With r2SCAN, we obtain for ScTiAg₄Al₂ (space group No. 123) a cell volume per atom of 17.0 A^3/atom.
Calculations on CaPdAl6 (space group P4/mmm) with r2SCAN (remark: without LO-TO splitting) yield a highest Γ-point phonon frequency of 402 cm-1.